Within PBEsol+D3(BJ)-ATM, orthorhombic CsUZrTe$_{5}$ in Pmma ([001], [010] shear strain component = +2.25%) is found to have a DOS within ~0.4 eV of E$_{F}$ of 0.884 states/eV per atom, a spin polarization near the Fermi level of 69.18 % and a max. atomic spin moment m$_{s}$ of 1.784 μB.
Within MACE-MPA-0 (machine-learned potential), Ni3Pt4Cu in P4/mmm is found to have a K$_{0}$ of 206 GPa.
Within PET-OMAD-S (machine-learned potential), rhombohedral HgAl$_{4}$As$_{4}$S in R3m is found to have an arithmetic mean of the Voigt and Reuss shear moduli of 31.83 GPa, an aggregate Young's modulus Y (VRH) of 82.25 GPa, a C$_{11}$ of 112.6 GPa, a C$_{12}$ of 43.23 GPa, a C$_{13}$ of 38.39 GPa and a C$_{33}$ of 128.4 GPa.
trigonal HfV$_{3}$In$_{2}$C$_{2}$ in P3m1 was studied in r2SCAN meta-GGA, where its a equals 3.093 Å, its length of lattice vector c equals 13.85 Å, its theoretical density equals 8.469 g/cm³ and its average distance from each atom to its closest neighbor equals 2.289 Å.